Formula & Space group & System & Functional & Remark & A_iso(¹⁷⁷Hf) [MHz] & Axial part (A∥ − A_iso)/2 of the ¹⁷⁷Hf hyperfine tensor [MHz] \\
\hline
monoclinic HfO2 & P21/c & La on Hf's site next to Zr on Hf's site, charge 0, spin 1/2, about C1 symmetry, nucleus: Hf with 7 O at 2.00 to 2.29 Å, 2.1 Å from the atom with the most spin & HSE06 hybrid DFT & the isotropic part lacks core polarization & -23.6 & -1.13 \\